| Crystal | Case | Theory | Intrinsic atomic orbital charge on Ag [e] | Mean intrinsic atomic orbital charge per 1,2,4-triazole ligand [e] |
|---|---|---|---|---|
| aqueous species Ag(C2H2N3)2⁻ | linear, singlet, ligand bound by 2 ring N; ligand, in any protonation state: 1,2,4-triazole | ωB97M-V/SMD//B3LYP-D4 with no outer waters | 0.62 | -0.81 |